Simulation summary

Rh(CH3CH(CH2)CH3)F adsorbed on Al/Rh-terminated RhAl(110)
functional: rev-vdW-DF2
Rh-F bond length within the adsorbate: 2.17 Å